* NiRu₂ (space group No. 164): optB88-vdW energy of formation 0.14 eV/atom
* VNb₂TaC₄ (space group No. 25), at the lattice parameters of TiNb₂TaC₄: PBEsol density of states within about 0.2 eV of the Fermi level 0.431 states/eV per atom
* Sn2MoS3Te3 (space group P3m1): optB86b-vdW volume 24.9 Å³/atom
* TaNb₅N₆ (space group No. 189): LDA volume 10.3 Å³/atom
* CsYSe2 (space group P-3m1): M06 calculated smallest direct gap 3.465 eV
* Pb₄CdS₅ (space group No. 87): r2SCAN hole mass (harmonic mean over directions) 0.356 m_e
* LiB (space group No. 194): PBEsol+SOC calculated band gap 0.00 eV
* Cu₄SnAs₁₀ (space group No. 160): PBEsol calculated band gap 0.00 eV
* GaAl₃As₃Bi (space group No. 160): PET-OMAD-S (machine-learned potential) (remark: without LO-TO splitting) top optical phonon 349 cm-1
* In₂TeSSe (space group No. 9): PBEsol hole mass (harmonic mean over directions) 0.426 m_e, shear modulus (Hill average) 8.77 GPa, Young's modulus (Hill average) 22.05 GPa, Poisson's ratio (Hill average) 0.257, longitudinal speed of sound in a polycrystal 2.431 km/s
* MgCd₃Te₃Se (space group No. 6): PBEsol mean electron mass 0.08 m_e
* NbTi₂RuN₄ (space group No. 156): HSE12s calculated band gap 0.00 eV
* CuB₂O₄ (space group No. 15): HSE06 (remark: not the ground state) largest spin moment on one atom 0.786 μB
* MgTi (space group No. 67): r2SCAN volume 19.4 Å³/atom
* Sn₄Ge₇Pb (space group No. 156): SOGGA volume 27.6 Å³/atom
* NaLi₂Sb (space group No. 160): PBEsol elastic constant C33 23.92 GPa, elastic constant C44 6.33 GPa, Poisson's ratio (Hill average) 0.195, longitudinal speed of sound in a polycrystal 3.706 km/s, transverse speed of sound in a polycrystal 2.282 km/s, elastic Debye temperature 258.1 K
* SrCa₂SiCl₂ (space group No. 71): LDA density of states within about 0.2 eV of the Fermi level 0.212 states/eV per atom
* RuCoAl (space group Cmcm), -0.8% biaxial strain in the (001) plane: HSE06 calculated band gap 0.00 eV
* RbIBr2 (space group R-3m): PBEsol bulk modulus 10 GPa
* MgHg3S3Te (space group Pmn21): MACE-MPA-0 (machine-learned potential) energy of formation -0.41 eV/atom
* GaAl3N4 (space group P-4m2): PET-OMat-S (machine-learned potential) volume 10.9 Å³/atom
* AlB₃N₃As (space group No. 160): AM05 density of states within about 0.2 eV of the Fermi level 0.110 states/eV per atom
* Sr2Au2GeSi (space group P4mm), on the lattice of Sr2Rh2GeSi: r2SCAN density of states within about 0.2 eV of the Fermi level 0.414 states/eV per atom, Drude plasma energy (mean over directions) 3.405 eV, Drude plasma energy (in the basal plane) 3.727 eV, Drude plasma energy (along c) 2.646 eV, resistivity times mean free path, ρλ (mean over directions) 22.62 10⁻¹⁶ Ω m², resistivity times mean free path, ρλ (in the basal plane) 18.22 10⁻¹⁶ Ω m²
* Ni2AuSn2 (space group P3m1), at 12 GPa: MACE-MPA-0 (machine-learned potential) lowest optical phonon at the zone centre (negative if imaginary) 91.60 cm⁻¹
* VMoTaO₆ (space group No. 102): PBEsol (remark: not the ground state) energy of formation -2.37 eV/atom
* Cs₂SeI₄ (space group No. 139): LAK mean electron mass 0.51 m_e
* HfZr₂SiO₈ (space group No. 121): PBEsol volume 10.6 Å³/atom
* Lu2ZrIn (space group P4/mmm): r2SCAN density 9.089 g/cm³, mean distance to the nearest neighbour 3.226 Å, lattice constant a 3.436 Å, lattice constant c 8.605 Å, mean distance from the Lu site to its 12 nearest neighbours 3.309 Å
* MgAgPdZn (space group No. 216): MACE-MPA-0 (machine-learned potential) bulk modulus 86 GPa
* YAlHfN2 (space group C2/m): HSEsol density of states within about 0.4 eV of the Fermi level 0.332 states/eV per atom
* WPt2 (space group Immm), -2.25% uniaxial strain along [100]: r2SCAN lattice constant a 2.709 Å, lattice constant b 4.001 Å, lattice constant c 8.307 Å, density 21.17 g/cm³, mean distance to the nearest neighbour 2.709 Å, shortest distance from W to its first shell of neighbours 2.709 Å
* Sc3AlO (space group P63/mmc): PBEsol (remark: without LO-TO splitting) top optical phonon 592 cm-1